At the DFT-HSE06 level, an oxygen-site vacancy (VO) in O-Y glass (40 at.% Y, balance O) (averaged over sites) (remark: this method missed its lab check; a learned potential made the glass; often inside a band) shows a +1 → 0 charge transition level above the valence band top, atoms fixed in the relaxed structure of charge state +1 of 5.18 eV and an energy separation from the vertical +1 → 0 level up to the conduction band edge of 0.02 eV.